DFT results

Calculations on a 2D form of iron selenide (+1.6% biaxial strain in its plane) with WC (remark: doubtful) yield a density of states within about 0.2 eV of the Fermi energy of 0.641 states/eV per atom.

With PBE+D3(BJ), we obtain for Bi2Sb2P3I3 [Cm] (+1% biaxial strain in the (001) plane, other dimensions held) a density of states within about 0.2 eV of the Fermi energy of 0.339 states/eV per atom, a ΔE vs. the undeformed cell of 1.281 meV atom⁻¹ and a mean in-plane stress σ∥ (positive = tensile) of 0.680 GPa.

Calculations on cubic SnAlNiMn [No. 216] with MS2 yield a density of states within about 0.2 eV of the Fermi energy of 0.518 states/eV per atom, an average Fermi velocity of 4.151 10⁵ m/s, a spin polarization near EF of -15.69 % and a maximum local spin moment of 3.621 μ_B.

Calculations on orthorhombic PdTiSi₂ [No. 26] (-3.6% uniaxial strain along [001], other dimensions held) with DFT (r2SCAN) yield a density of states within about 0.2 eV of the Fermi energy of 0.352 states/eV per atom, a ΔE vs. the undeformed cell of 10.11 meV atom⁻¹ and a uniaxial stress (tension positive) of -6.520 GPa.